{"formula": "Hf2CO", "sg": "R-3m, rhombohedral", "xc": "DFT (PBEsol)", "unit cell dimension a [Å]": 3.229, "lattice constant c [Å]": 15.87, "ρ_calc [g/cm^3]": 13.38, "⟨d_NN⟩ [Å]": 2.257}
{"formula": "Al3Ta3N8", "sg": "P-6", "xc": "CHGNet 0.3.0 (machine-learned potential)", "volume [Å³/atom]": 14.2}
{"formula": "NbW2Si6", "sg": "Fmmm, orthorhombic", "case": "under uniaxial strain of -1% in the [001] direction", "xc": "DFT (PBEsol)", "longest W bond length in the first coordination shell [Å]": 2.651, "⟨ε_⊥⟩ [%]": 0.138}
{"formula": "Ge3SiO8", "sg": "Cmmm, orthorhombic", "case": "biaxial ε_∥ = +0.5%, (100) plane", "xc": "DFT (PBE)", "hole eff. mass (directional harmonic avg.) [m_0]": 1.351, "energy relative to the unstrained structure [meV/atom]": 0.726, "average in-plane normal stress (+ tensile, − compressive) [GPa]": 2.994}
{"formula": "Y2ScAlO6", "sg": "P4/mmm, tetragonal", "case": "in the La2ScAlO6 lattice", "xc": "DFT (PBE)", "computed minimum vertical band gap [eV]": 2.374}
{"formula": "PdPtNi6", "sg": "Pmm2, orthorhombic", "case": "FM", "xc": "r2SCAN meta-GGA", "net magnetization [μB per atom]": 0.68}
{"formula": "MgZnSi2N4", "sg": "P2_1, monoclinic", "case": "uniaxial strain ∥ [001]: -4.5%, transverse dimensions constant", "xc": "DFT-LDA", "effective mass of electrons [m_0]": 0.38}
{"formula": "Pt3SSe5", "sg": "P3m1, trigonal", "case": "biaxial ε_∥ = +3%, (0001) plane", "xc": "PBE+D3(BJ)", "volume [Å³/atom]": 19.6}
{"formula": "RuCo", "sg": "R-3m, rhombohedral", "xc": "WC", "remark": "not the ground state; doubtful", "electron spin polarization in an energy window around E_F [%]": 5.01, "largest on-site spin moment [Bohr magnetons]": 0.517}
{"formula": "HfPtSi", "sg": "Pnma", "case": "+1.5% biaxial strain in the (001) plane", "xc": "AM05", "computed band-gap energy [eV]": 0.00}
{"formula": "HfTiC", "sg": "R3m, rhombohedral", "case": "biaxial ε_∥ = +1%, (10-10) plane", "xc": "DFT (PBEsol)", "DOS near E_F (about ±0.2 eV) [states/eV per atom]": 0.594, "mean magnitude of the group velocity on the Fermi surface [10⁵ m/s]": 3.171, "energy relative to the unstrained structure [meV/atom]": 2.202, "average in-plane normal stress (+ tensile, − compressive) [GPa]": 2.842}
{"formula": "Ga8P7As", "sg": "F-43m", "xc": "DFT (PBE)", "computed band-gap energy [eV]": 1.33}
{"formula": "NbTa3Si4", "sg": "Pmmm, orthorhombic", "case": "under 20 GPa", "xc": "DFT (PBE)", "DOS near E_F (about ±0.2 eV) [states/eV per atom]": 0.392}
{"formula": "CoIr2PdSi4", "sg": "Pm, monoclinic", "case": "under 12 GPa", "xc": "r2SCAN meta-GGA", "volume [Å³/atom]": 13.1}
{"formula": "cubic BAs", "xc": "DFT-LDA", "bulk modulus B [GPa]": 147, "lab value": "bulk modulus = 142 GPa (cubic, single crystal)"}
{"formula": "InB2As3", "sg": "Fmm2", "xc": "r²SCAN+rVV10", "ρ_calc [g/cm^3]": 4.663, "⟨d_NN⟩ [Å]": 2.046, "unit cell dimension a [Å]": 7.303, "b-axis lattice constant [Å]": 11.10, "lattice constant c [Å]": 6.349, "mean bond length between the As site and its 2 nearest neighbours [Å]": 1.969}